triclinic Ga₃AlO₆ in P1̄ | DFT (r2SCAN) | lattice thermal conductivity along the a axis at 300 K from the Boltzmann transport equation with r2SCAN: 17.32 W m-1 K-1 | κ_lat,b (300 K, BTE, r2SCAN): 13.85 W m-1 K-1 | lattice thermal conductivity along [001] at 300 K obtained by solving the BTE with r2SCAN force constants: 16.81 W m-1 K-1 | phonon mean free path at which the normalized cumulative κL reaches 0.5 (BTE with r2SCAN, T = 300 K): 100.6 nm | lattice contribution to the thermal conductivity at 300 K (directional average, single isotope per element, r2SCAN + BTE): 15.85 W m-1 K-1 | 4ph scattering rate Γ_4ph normalised by the total rate for heat-carrying modes at 300 K (BTE with r2SCAN force constants): 3.5 %